Calculated properties

- aqueous half-reaction [Ir(OH)2(H2O)4]²⁺ + e⁻ ⇌ [Ir(OH)2(H2O)4]⁺: ωB97M-V/C-PCM//B3LYP-D4 with no outer waters and a literature proton hydration energy (remark: the same calculation in ωB97M-V/SMD missed its lab check) E°_red (vs. SHE) 1.69 V
- aqueous half-reaction [Cu(NCS)(H2O)5]⁺ + e⁻ ⇌ [Cu(NCS)(H2O)3] + 2 H2O, ligand, in any protonation state: thiocyanate: LC-ωPBE-D3(BJ)/SMD//B3LYP-D4 with no outer waters and a literature proton hydration energy (remark: the same calculation in ωB97M-V/SMD missed its lab check; the method's mean absolute error on like measurements is 0.44 V) E°_red (vs. SHE) 0.83 V